DFT results

model Ru native oxide: disordered RuO2 overlayer on Ru(0001), 3.8 OH per nm², reaction WF6 → WF5* + F* (with further changes of bonds), 1.57 nm² cell, gas at 10 Pa by transition-state theory on rev-vdW-DF2//r²SCAN+rVV10 (remark: this method missed its lab check on sticking probabilities; includes a rearrangement of the surface; its electronic state is in doubt; one patch of a glass that a learned potential made; other bonds change too; the product can fall back, so it assumes a further step that takes 1 s) => common logarithm of the net per-site reaction rate in s⁻¹ at 150 °C, competition from other reactions ignored 2.4, common logarithm of the net per-site reaction rate in s⁻¹ at 250 °C, competition from other reactions ignored -0.2, common logarithm of the net per-site reaction rate in s⁻¹ at 350 °C, competition from other reactions ignored -2.0, common logarithm of the net per-site reaction rate in s⁻¹ at 450 °C, competition from other reactions ignored -3.3
W(110)-(2×1)-O surface (0.5 ML, threefold hollow sites), reaction SiMe3(NMe2) → SiMe3* + NMe2* (dissociative adsorption), 1.13 nm² cell by r²SCAN+rVV10 (remark: not checked against measurements) => ΔE_ads before reaction (negative if bound) -0.86 eV, reaction energy with the separated reactants as the zero of energy, to the product -1.51 eV, product energy referenced to the separated reactants, at the energetically preferred site found -1.95 eV
gas-phase reaction Ir(thd)(cod) → Ir(thd) + cod, cod: 1,5-cyclooctadiene, thd: 2,2,6,6-tetramethyl-3,5-heptanedionato by a collision-limit estimate on PBE0-D3(BJ) (remark: not checked against measurements) => upper limit of log10 k∞ (k∞ in s⁻¹) at 200 °C -33.4, upper limit of log10 k∞ (k∞ in s⁻¹) at 300 °C -23.9, upper limit of log10 k∞ (k∞ in s⁻¹) at 400 °C -17.2
LiTaO3 (space group R3c, #161), LiNbO3-type structure, in uniaxial strain normal to (0001), lateral lattice held by RPBE => true tensile stress at 1.2% strain 2.74 GPa, true tensile stress at 3% strain 6.52 GPa, true tensile stress at 6% strain 11.9 GPa, true tensile stress at 9% strain 16.2 GPa
the gas-phase dissociative electron attachment e⁻ + Si5H12 → Si(SiH3)3⁻ + SiH3 by B2GP-PLYP-D3(BJ)//ωB97X-D3(BJ) (remark: not checked against measurements) => thermochemical threshold at 0 K 0.74 eV
initially bare Cu(111), after adsorbing 18.2 S per nm², removal of one surface atom as Cu(g), 0.66 nm² cell by rev-vdW-DF2//r²SCAN+rVV10 (remark: not checked against measurements; a rebuilt layer, which a real surface needn't reach; an upper bound) => lowest removal energy found among the sites, with any ligands supplied by the surface 3.98 eV
the aqueous cleavage of the Si-O bond of SiH(OSiH3)2-OSiH3 (a cluster model of hydrogen silsesquioxane) by H3PO4, 3 further explicit waters, etchant at 1 mol/L, associative path by PBE0-D3(BJ)/SMD//B3LYP-D4 (remark: this method missed its lab check; in ωB97M-V/SMD it lies below a neighboring minimum, so is no barrier from that side) => G_rel of transition state 2 (H transfer and Si–O bond rupture, 25 °C, zero at the isolated reactants) 65.6 kJ mol⁻¹
CH3CHC on Si-terminated Mo3Si(110) by RPBE//rev-vdW-DF2 (remark: the same calculation in rev-vdW-DF2 missed its lab check) => formation energy ΔEf with respect to gaseous CH4 and H2 3.55 eV
adsorption system of F2 on hydroxylated ZrO2(-111) (monoclinic phase), 4.5 bridging OH nm^-2, coverage 0.75 per nm², reacted: split into 2 × F (on Zr), 1 F-F bond opened by RPBE-D3//r²SCAN+rVV10 (remark: not checked against measurements) => adsorption energy of the reacted state relative to the gas-phase molecule (negative if exothermic) -3.76 eV
bare RuAl (110) substrate, O atom (bonded to S, and to Ru of the surface) of intact adsorbed SOCl2, coverage 1.00 per nm² by r²SCAN+rVV10 (remark: partly dissociated, with a bond stretched by over 18%; at best metastable, as a reacted form is lower) => O-S bond distance 1.54 angstrom, O–Ru(surf) bond length 2.09 angstrom, height h above the top non-H atom of the adsorbate-free slab 2.1 angstrom
the gas-phase reaction CH3CH2I → C2H5 + I by a collision-limit estimate on ωB97M-V//PBE0-D3(BJ) with Lindemann falloff (remark: not checked against measurements) => log10(k_max / s⁻¹) at 300 °C in 100 Pa N2, with k_max an upper bound on the rate constant -5.1
Pca2₁ HfO2, clamped to the polar phase's (001) plane at 0% biaxial strain, in its own lowest orientation by DFT (LDA) (remark: not checked against measurements) => shortest lattice parameter of the pseudocubic cell 4.977 angstrom, intermediate pseudocubic lattice parameter 4.997 angstrom, largest of the three pseudocubic cell lengths 5.182 angstrom
Te-substituted 4H-SiC (P63mc, 6.25% of Si atoms replaced, dopant density 3.0×10²¹ cm⁻³), periodic array of neutral dopants, site beside 4 C (quasi-cubic), at the undoped r2SCAN lattice, site symmetry m, no spin-orbit coupling by TASK on r²SCAN geometries (remark: not checked against measurements; its carriers are neither clearly free nor bound; the conduction band edge is ill-defined) => shift on doping of the fourth-lowest level into which the conduction band edge splits 0.079 eV, spectral weight of the fourth-lowest level into which the conduction band edge splits 18 %
interstitially incorporated Al in H-containing amorphous SiOCN (11% H), charge +1, mean over cells by PBEsol on r²SCAN geometries (remark: not checked against measurements; the glass is a bond-switching model) => barrier for 10 Å migration out of its deepest site 2.69 eV
HBr(ads) on clean Al(111), coverage 0.91 per nm², intact by vdW-DF2 (remark: the same calculation in r2SCAN+rVV10 missed its lab check; at best metastable, as a reacted form is lower in r2SCAN+rVV10) => ΔE_ads (negative means binding) -0.21 eV
InGaZnO4 in the amorphous state, O atom (bonded to 2 In and 2 Zn; 3.66 Å from the defect) at interstitial H (charge +1; as a hydroxyl; nearest metals Zn at 2.3 Å, Zn at 2.3 Å, Zn at 2.6 Å, Zn at 2.6 Å and In at 2.8 Å) by DFT-r2SCAN (remark: such values missed their lab check; a learned potential made the glass) => ¹⁷O C_Q 2.12 MHz, quadrupolar asymmetry parameter ηQ 0.45
zinc-blende SiGe (space group F-43m), Ga on Si's site next to interstitial H, an ordered alloy, charge 0, atom: Ga with 1 H at 1.70 Å and 3 Ge at 2.39 to 2.41 Å, part of the defect by r²SCAN ΔSCF (remark: such values missed their lab check, which had only other elements; one k-point can split like atoms by about 0.3 eV) => ΔEB(Ga 2p) relative to Ga_Si (q = -1) 0.84 eV, initial-state component of the Ga 2p XPS chemical shift, referenced to gallium substituting for silicon in the -1 charge state 0.77 eV, Ga 2p XPS shift due to final-state effects (referenced to gallium substituting for silicon in the -1 charge state) 0.07 eV
the reaction Si2H6* → 2 SiH3* on Si-terminated tetragonal MoSi2(112) precovered with 7.3 O per nm², 1.24 nm² cell by r²SCAN+rVV10//rev-vdW-DF2 (remark: the same calculation in rev-vdW-DF2 missed its lab check on clean surfaces' barriers; the layer has a lower arrangement that the search missed; the surface itself rearranges; counts from the reactant's rearranged layer; may include a further rebuilding of the surface; any barrier to entering the layer is left out; DFT didn't follow the whole path) => transition-state energy relative to the gas-phase reactant -0.02 eV
hydroxylated (101) face of α-cristobalite (SiO2) bearing 4.9 Q³ silanols per nm², etch step (*O)3SnF + HCl(g) → (*O)2SnClF···*OH (HCl adding across the Sn-O back bond; Sn in place of the reacting Si atom), 1.63 nm² cell by r²SCAN+rVV10 => ZPE(TS) − ZPE(adsorbed reactant) -0.04 eV, ZPE correction to ETS (referenced to the separated reactants) 0.01 eV, ZPE correction to the reactant adsorption energy 0.06 eV, ZPE correction to ΔE_rxn (product relative to separated reactants) 0.15 eV
clean Ru(0001) surface, surface Ru atom (bonded to 9 Ru, and to Si of the adsorbate; level with the adsorbate-free surface's top heavy atom) beside reacted SiH3 (split into SiH (on Ru) and 2 × H (on Ru)), coverage 0.99 per nm² by RPBE ΔSCF on r²SCAN+rVV10 geometries (remark: its lab check passed, but had no case like this; other products may be lower) => Ru 3d5/2 XPS peak position on a Fermi-referenced binding-energy scale calibrated with one measured line 279.59 eV, EB(Ru 3d5/2) − EB(substrate Ru 3d5/2) -0.40 eV
shorted PbZr0.5Ti0.5O3 FeCAP (P4mm phase, (001) orientation) with SrO-terminated SrNbO3(001) on both sides, 17 cation planes thick, ending in (Zr,Ti)O2, ordered alloy, cubic perovskite SrNbO3 strained to fit the film, abrupt single-domain model, at the interface that the polarization points toward by r²SCAN+rVV10 (remark: not checked against measurements) => density of atomic contacts across the interface between film-side O and electrode-side Sr 25.2 per nm², min. contact length (film O to electrode Sr) 2.85 angstrom, interatomic distance averaged over O(film)···Sr(electrode) contacts 2.85 angstrom, density of atomic contacts across the interface between film-side Ti and electrode-side Sr 12.6 per nm², min. contact length (film Ti to electrode Sr) 3.43 angstrom, interatomic distance averaged over Ti(film)···Sr(electrode) contacts 3.43 angstrom
TS for the gas-phase reaction of MoO2Cl2 with C6H5OH to give MoO2(OC6H5)Cl and HCl, singlet path; second reactant: a molecular model of a phenolic hydroxyl; surface modeled: an oxidised carbon mask, or a resist by ωB97X-D3(BJ) => absolute frequency of the imaginary mode 732 1/cm, Hirshfeld group charge Q of the atoms originating from the first reactant -0.05 e
anatase TiO2 (space group I41/amd, #141), Cu at an interstitial site, in the lowest form on its migration path by DFT-PBEsol (remark: not checked against measurements) => V_rel (q = +2, EF = VBM) 7.7 Å^3, defect relaxation volume in charge state +2 at EF = E_CBM 5.3 Å^3
H-covered 4H-SiC(000-1), reaction Al(CH3)3(g) + H* → Al(CH3)2* + CH4(g) (exchange with a surface group; the two bonds swap partners) at a surface C atom, 0.98 nm² cell by HSE06-D3(BJ)//r²SCAN+rVV10 with a ωB97M-V cluster correction (remark: not checked against measurements) => energy barrier relative to the adsorbed reactants 1.56 eV, ΔETS (vs. separated reactants) 1.01 eV, Ea,rev (from adsorbed products) 1.99 eV, overall ΔE‡ including the desorption step (greatest rise from any state to any that follows it) 1.56 eV
gas-phase reaction TiI3 → TiI2 + I by a collision-limit estimate on PBE0-D3(BJ) with Lindemann falloff (remark: not checked against measurements) => log10(k_max / s⁻¹) at 300 °C in 100 Pa N2, with k_max an upper bound on the rate constant -12.0
wurtzite AlN with Sc on 20.8% of the cation sites, stress-free, one quasi-random Al38Sc10N48 cell by HSE06 on r²SCAN+rVV10 geometries (remark: this method missed its lab check) => computed E_gap (counting any defect levels) 5.0 eV
anatase-phase TiO2 in which zirconium replaces 1 of the titanium atoms in 8 formula units, (101) film at -2% biaxial strain, space group Cm, the ideal anatase cell's axes, single domain at 0 K and fixed strain by DFT-PBEsol (remark: the same calculation in r2SCAN+rVV10 missed its lab check; the cell is polar, so this may be a frozen ferroelectric's response) => effective dielectric constant perpendicular to the film plane over a ±1 MV/cm field range 82.5, field-induced polarization perpendicular to the film at 1 MV/cm, for the stiffer field polarity 5.88 μC/cm², stored energy density at an out-of-plane field of 1 MV/cm in the stiffer direction 2.87 J/cm³
the reaction HBr* → Br* + H* on Al-terminated γ-TiAl(110) by harmonic transition-state theory on rev-vdW-DF2 (remark: this method missed its lab check on barriers) => log10 k_fwd (s⁻¹) at 200 °C 12.1, log10 k_fwd (s⁻¹) at 300 °C 12.1, log10 k_fwd (s⁻¹) at 400 °C 12.1, log10 of the reverse rate coefficient in s⁻¹ per surface site at 300 °C, for unit coverages of the reacting species -1.8, log10 of the reactive sticking coefficient at 300 °C -0.2
surface reaction BH3(ads) + Cl(ads) → BH2(ads) + HCl(ads) on Rh(111) bearing 4.0 preadsorbed Cl per nm², 1.01 nm² cell by r²SCAN+rVV10//rev-vdW-DF2 (remark: the same calculation in rev-vdW-DF2 missed its lab check on clean surfaces' barriers; only an estimate, as no saddle converged; the slab's lower magnetic state isn't used) => transition-state energy relative to the separately adsorbed reactants 1.12 eV
a-HfO2/a-InGa3Zn2O8 stack, Zn atom (bonded to 4 O at 1.90 to 2.02 Å; 6.2 Å into the amorphous InGa3Zn2O8 from the interface) in a stack by DFT-HSE06 (remark: one small model of the interface) => net charge on Zn from ground-state IAO population analysis 1.53 e
sinoite (Si2N2O), H–F defect pair (H_i–F_O), charge -1, spin 1/2, about Cs symmetry, nucleus: O with 2 Si at 1.63 Å, 3.66 Å from the atom with the most spin by DFT-HSE06 (remark: this charge is never the stable one) => smallest-magnitude principal value of the ¹⁷O hyperfine tensor -1.90 MHz, ¹⁷O principal hyperfine coupling constant (middle by magnitude) -1.93 MHz, ¹⁷O A-tensor eigenvalue of largest magnitude -6.94 MHz, core-polarization contribution to the ¹⁷O isotropic hyperfine coupling constant 1.19 MHz
a-GaZnO (Ga:Zn = 1:1), Ga atom (bonded to 4 O; 2.63 Å from the defect) at interstitial H (charge +1; as a hydroxyl; nearest metals Ga at 2.3 Å, Zn at 2.3 Å, Ga at 2.4 Å, Ga at 2.6 Å and Zn at 2.8 Å) by LAK on r²SCAN geometries (remark: such values missed their lab check; a learned potential made the glass) => nuclear quadrupole coupling constant C_Q of ⁷¹Ga -16.7 MHz